CoTi [Pm$\bar{3}$m, cubic], point defect V$_\text{Co}^{0}$, referenced to elemental Co
functional: RPBE on rescaled r2SCAN geometries
remark: not checked against measurements; run without spin, though r2SCAN and PBEsol would make the crystal ferromagnetic
E$_f$: 1.04 eV